First-principles data

Task: estimate the ωB97X-D3(BJ) result for the gas-phase reaction HfCpCl3 + HOSiH2OSiH2OH → Hf(OSiH2OSiH2OH)CpCl2 + HCl (second reactant: a molecular model of a pair of neighbouring silanols; surface modeled: silica) (remark: the new group bends back onto the metal, which a surface may not allow).
Answer: length of the newly formed Hf–O bond in the first product 1.97 Å, Mayer bond order of the new Hf-O bond in the first product 0.94, length of the newly formed H–O bond in the first product 0.97 Å, Mayer bond order of the new H-O bond in the first product 0.88 and q_Hf (Hirshfeld, product 1) 0.62 e